First-principles data

* La4PTe3 (space group I4/mmm): r2SCAN+rVV10 states at Fermi level with spin-orbit coupling 0.50 per eV per atom
* intermetallic Ti5Zn2Sn (space group I4/mmm): r²SCAN states at Fermi level with spin-orbit coupling 0.64 per eV per atom
* KTlAsSe3 (space group Pmmn): r2SCAN+rVV10 states at Fermi level with spin-orbit coupling 0.08 per eV per atom
* Y3CBi (space group Pm-3m): r²SCAN states at Fermi level with spin-orbit coupling 0.59 per eV per atom